When an iridium-on-tungsten substitution in wolframite-type magnesium wolframate in No. 13 (1 in 8) is calculated with r2SCAN, the substitution energy is 7.39 eV. We ran HSE06 on the (11-20) surface of hexagonal Ir3Zn in No. 187 (5.4 Å film) and found that its theoretical band gap is 0.00 eV.